Calculated properties

1. ordered Al0.75Ga0.25O [No. 5], ε_biax = +1% in the (001) plane: MS2 (remark: doubtful) mean electron effective mass 0.92 electron masses